Calculated properties

[DFT (r2SCAN)] PdSi [Pnma], (001) cleavage, isotypic with MnP, axes chosen so that b < a < c (remark: this method missed its lab check; leaves out plastic flow and lattice trapping): ideally brittle (Griffith) mode I toughness, minimised over crack front orientation = 0.69 MPa m^0.5, Griffith fracture toughness K_Ic (max. over crack front orientations) = 0.79 MPa m^0.5
[DFT (r2SCAN)] InP [F4̄3m], (111) cleavage (remark: this method missed its lab check; may depend on the slab's thickness; leaves out plastic flow and lattice trapping): ideally brittle (Griffith) mode I toughness, minimised over crack front orientation = 0.419 MPa m^0.5, Griffith fracture toughness K_Ic (max. over crack front orientations) = 0.423 MPa m^0.5